* MgCdZnO3 (P3m1), -3% biaxial strain in the (0001) plane, other dimensions held: PBE hole eff. mass (directional harmonic avg.) 1.012 m_e